Simulation summary

GaAs (gallium arsenide), gold-for-gallium substitution, neutral charge state, spin magnetic moment 2 μB; r2SCAN meta-GGA (remark: rough, as its electronic state depends on the k-points); Au displacement from the ideal lattice site: 0.08 Å